Simulation summary

PtLi4 (I4/m, tetragonal) | r²SCAN | nearest-neighbour Li–Li distance 2.58 Å | shortest Li–Pt distance 2.67 Å
CdHF (Fmmm, orthorhombic) | r2SCAN+rVV10 shifted to the HSE06 gap | refractive index extrapolated to infinite wavelength 2.19 | high-frequency dielectric constant 4.81 | n(589 nm) 2.06 | Δn(λ → ∞) 0.599 | birefringence at 589 nm 0.368 | direct-transition absorption onset at α = 1 × 10⁴ cm⁻¹ 0.96 eV
Tl3Bi2MnTe6 (C2/m) | r2SCAN+rVV10 | heat of formation -0.35 eV per atom
YTaFe4 (F-43m) | r²SCAN | logarithmic derivative of the magnetic moment with respect to volume 1.11 | K 130 GPa
Sr5P8 (C2/m, monoclinic) | r2SCAN + SOC | SOC-induced valence-band spin splitting 0.00 meV | coefficient α of the SOC-induced valence-band spin splitting 0.00 eV Å | SOC-induced conduction-band spin splitting 0.00 meV | coefficient α of the linear-in-k spin splitting in the conduction band 0.00 eV Å
Al6NiY2Si4 (R-3m, rhombohedral) | r²SCAN | shortest Ni–Al distance 2.38 Å | shortest Al–Si distance 2.47 Å | shortest Y–Si distance 2.91 Å
HfNbGa2 (Amm2) | r²SCAN | real dielectric function ε_1(633 nm) 4.2 | imaginary part of the dielectric function at 633 nm 19
Pa2MgO6 (Pnnm, orthorhombic) | r²SCAN | calculated E_g^dir 3.27 eV | calculated E_gap with SO coupling 2.97 eV
molybdenum difluoride dioxide (Pmc2_1, orthorhombic) | r2SCAN+rVV10 | formation energy relative to the convex hull 61 meV per atom | energy of cohesion 5.08 eV per atom | theoretical density 2.81 g/cm³; vs lab value: MoO2F2 (phase not stated): density = 3.494 g/cm³ (298 K)
Rb6OCl4 (R-3c) | r2SCAN+rVV10 | bulk-to-shear modulus ratio 1.69 | longitudinal sound velocity v_L 3.10 km s⁻¹ | shear sound velocity 1.78 km s⁻¹ | average acoustic velocity 1.98 km s⁻¹ | θ_D 185 K | amorphous limit of the lattice thermal conductivity 0.37 W m-1 K-1
Ga8AuMg2 (P4/mmm, tetragonal) | r²SCAN | intraband plasma frequency 7.53 eV | RMS Fermi velocity 10.5 ×10⁵ m/s | bulk resistivity × electron mean free path 9.63 ×10⁻¹⁶ Ω m² | minimum unscreened plasma frequency 6.76 eV | maximum Drude plasma frequency 7.88 eV | best-axis ρλ 8.97 ×10⁻¹⁶ Ω m²
Co2CeP2 (I4/mmm, tetragonal) | r²SCAN | 5d orbital population per Ce atom (occupied states) 2.6 | 4f orbital population per Ce atom (occupied states) 1.1 | centroid of the occupied Ce 4f PDOS (E_F = 0) -0.79 eV | 3d orbital population per Co atom (occupied states) 7.9 | centroid of the occupied Co 3d PDOS (E_F = 0) -2.31 eV | 3p orbital population per P atom (occupied states) 3.5
SnDyLi (P6_3mc, hexagonal) | HSE (remark: 4f levels left out) | calculated band gap E_g 0.00 eV
ZnCo2CrC (P4/mmm, tetragonal) | r²SCAN | absorptive part of the interband relative permittivity at 3 eV 11 | absorptive part of the interband relative permittivity at 5 eV 8.1
Mg2GeTe4 (Pnma) | r2SCAN+rVV10 shifted to the HSE06 gap | refractive index extrapolated to infinite wavelength 2.89 | high-frequency dielectric constant 8.38 | n(589 nm) 3.44 | Δn(λ → ∞) 0.233 | birefringence at 589 nm 0.619 | direct-transition absorption onset at α = 1 × 10⁴ cm⁻¹ 1.73 eV
Ga4IrNi3Y2 (P-4m2, tetragonal) | r²SCAN (remark: metallic, and in good metals electrons carry most of the heat) | bulk-to-shear modulus ratio 3.12 | longitudinal sound velocity v_L 4.72 km s⁻¹ | shear sound velocity 2.24 km s⁻¹ | average acoustic velocity 2.52 km s⁻¹ | θ_D 295 K | amorphous limit of the lattice thermal conductivity 0.79 W m-1 K-1